First-principles data

crystal  method  remark  rate per path of hopping in the easiest direction (25 °C) [s⁻¹]  rate per path of hopping in the easiest direction (100 °C) [s⁻¹]  rate per path of hopping in the easiest direction (250 °C) [s⁻¹]  rate per path of hopping in the easiest direction (400 °C) [s⁻¹]
a single Rh adatom on Cu(111)  transition-state theory on RPBE with r2SCAN+rVV10's prefactor  the same calculation in r2SCAN+rVV10 missed its lab check on barriers; functionals disagree on its spin; only a scale, as the barrier is under 3 kT  6.1e+11  7.9e+11  1e+12  1.2e+12